{"compound": "Sc3Pt2In3 (11-20)", "space_group": "P-62m", "method": "r2SCAN", "E_surf [J m-2]": 1.38}
{"compound": "HfNbMn4 (10-10)", "space_group": "P63mc", "method": "r2SCAN", "E_surf [J m-2]": 2.16}